Simulation summary

* WGa4 (space group Im-3m), neutral Ga monovacancy, simulation box of 40 atoms: r²SCAN+D3(BJ)-ATM largest on-site spin moment 0.103 Bohr magnetons
* VOF (space group P4_12_12), (100) face, 9.2-Å-thick slab: r²SCAN+D3(BJ) largest on-site spin moment 1.715 Bohr magnetons
* LiDySe2 (space group R-3m): PBEsol+D3(BJ)+U largest on-site spin moment 4.954 Bohr magnetons
* ZrVS4 (space group Pc), (010) face, 12.0-Å-thick slab: HSE06 largest on-site spin moment 1.724 Bohr magnetons
* CoPbO6At (space group P312), neutral H interstitial, simulation box of 27 atoms: r²SCAN (remark: doubtful) largest on-site spin moment 0.706 Bohr magnetons
* TiV2MoO10 (space group P4), neutral vanadium monovacancy, simulation box of 28 atoms: TM (remark: doubtful: differences from other cells or methods may come from unequal k-meshes, smearings or other settings) largest on-site spin moment 0.452 Bohr magnetons
* VGeSb (space group P4/nmm), (100) surface, 3.6 Å film: HSE06 largest on-site spin moment 2.133 Bohr magnetons
* NaLaC2O6 (space group Pmc2_1), B substituting for C (site 1 of 2), substitution level 1/8: OFR2 largest on-site spin moment 0.083 Bohr magnetons
* MgVO3 (space group Cmcm), Ta substituting for vanadium, substitution level 1/6: r²SCAN largest on-site spin moment 0.927 Bohr magnetons
* CuCoNiO4 (space group Imma), Cl substituting for O (next to 1 Co, 1 Cu and 2 Ni), substitution level 1/16: r²SCAN (remark: doubtful: the cells may be in different spin or electronic states, so their differences needn't come from the stated change) largest on-site spin moment 1.196 Bohr magnetons
* MgNiN (space group P4/mmm), (110) face, 11.0-Å-thick slab: r²SCAN (remark: doubtful) largest on-site spin moment 0.778 Bohr magnetons
* Ca2MnI6, two-dimensional (2D) nanosheet: HLE16 largest on-site spin moment 4.619 Bohr magnetons